Computed values

compound  symmetry  system  theory  remark  result
hexagonal niobium disilicide  P6₂22  randomly located oxygen interstitial defects (O_i), concentration of 12.2 per 100 host sites, no thermal vibrations, isotropic average  PBEsol + Kubo-Greenwood  not checked against measurements  residual electrical resistivity 281 μΩ-cm; ρ_res/c (c = defect concentration) 23 μΩ cm per % of sites
cubic Al₂Ca  Fd-3m  anti-site disordering, long-range order parameter S = 0.01, with 1 fully ordered and 0 fully disordered, static lattice, directionally averaged  r2SCAN + Kubo-Greenwood on PBEsol geometries  not checked against measurements; the lattice partly rebuilt itself on relaxing; a cell changed shape, which a film might not allow  residual electrical resistivity 172 μΩ-cm
hexagonal tantalum(III) nitride  P-6m2  Si randomly substituted for Ta, 12% of Ta sites, equivalent to 5.9 per 100 total lattice sites, no thermal vibrations, isotropic average  r2SCAN + Kubo-Greenwood on PBEsol geometries  not checked against measurements; over 15% unsure, as the sampled cells differ; the cells have too few levels near the Fermi level for a sure extrapolation; unreliable and perhaps mostly an artifact, as the method gives even the perfect crystal a sizable resistivity; the host has few or slow carriers, so it may be off severalfold  residual electrical resistivity 675 μΩ-cm; ρ_res/c (c = defect concentration) 110 μΩ cm per % of sites
Ru  P63/mmc  randomly placed P atoms on Ru sites, 3.1 per 100 lattice sites, atoms at rest, averaged over directions  r2SCAN + Kubo-Greenwood on PBEsol geometries  not checked against measurements  residual electrical resistivity 25.6 μΩ-cm; ρ_res/c (c = defect concentration) 8.2 μΩ cm per % of sites
cubic ruthenium monoaluminide  Pm-3m  Cl randomly substituted for Ru, 6% of Ru sites, equivalent to 2.8 per 100 total lattice sites, no thermal vibrations, isotropic average  PBEsol + Kubo-Greenwood  not checked against measurements  residual electrical resistivity 43.4 μΩ-cm; ρ_res/c (c = defect concentration) 15 μΩ cm per % of sites
tetragonal ditungsten nitride  I4₁/amd  vacancies created by randomly removing W atoms, 9% of W sites, equivalent to 6.2 per 100 total lattice sites, no thermal vibrations, isotropic average  LDA + Kubo-Greenwood on PBEsol geometries  not checked against measurements  residual electrical resistivity 130 μΩ-cm; ρ_res/c (c = defect concentration) 21 μΩ cm per % of sites
WSi2  I4/mmm  randomly placed interstitial H atoms, 3.2 per 100 lattice sites, atoms at rest, averaged over directions  r2SCAN + Kubo-Greenwood on PBEsol geometries  not checked against measurements; the extrapolation to zero broadening is over 20% unsure; the cells have too few levels near the Fermi level for a sure extrapolation; may be somewhat high, as the method gives the perfect crystal a resistivity too; the host has few or slow carriers, so it may be off severalfold  residual electrical resistivity 4.1 μΩ-cm; ρ_res/c (c = defect concentration) 1.3 μΩ cm per % of sites
cubic rhodium aluminide  Pm-3m  Cu randomly substituted for Al, 12% of Al sites, equivalent to 6.1 per 100 total lattice sites, no thermal vibrations, isotropic average  LDA + Kubo-Greenwood on PBEsol geometries  not checked against measurements; the extrapolation to zero broadening is over 20% unsure  residual electrical resistivity 32.8 μΩ-cm; ρ_res/c (c = defect concentration) 5.3 μΩ cm per % of sites
cubic ruthenium monosilicide  Pm-3m  anti-site disordering, long-range order parameter S = 0.51, with 1 fully ordered and 0 fully disordered, static lattice, directionally averaged  r2SCAN + Kubo-Greenwood on PBEsol geometries  not checked against measurements; the true value may be far higher, owing to localization; the lattice partly rebuilt itself on relaxing; a cell changed shape, which a film might not allow  residual electrical resistivity 342 μΩ-cm